Crystal, Symmetry, Case, Functional, Result
tetragonal GeS2, I-42d, (110) surface, "HSE06, with the vacuum from r2SCAN+rVV10", ionisation energy by HSE06 7.00 eV; electron affinity by HSE06 at the most stable face 3.43 eV
RhTiAs, Pnma, -, r2SCAN+rVV10, net magnetic moment 0.00 μB/atom